compound & case & method & theoretical smallest direct band-gap energy E_g,dir [eV] \\
\hline
rock-salt caesium fluoride & based on the r2SCAN crystal structure & r²SCANh & 7.16 \\